DFT-HSE06 predicts that a Y atom (bonded to 8 O at 2.11 to 2.94 Å; 0.5 Å into the amorphous Y2O3 from the interface) in a stack of amorphous SiO₂ capped with amorphous Y₂O₃ (remark: one small model of the interface) has an yttrium partial atomic charge (IAO scheme, ground state) of 1.29 e.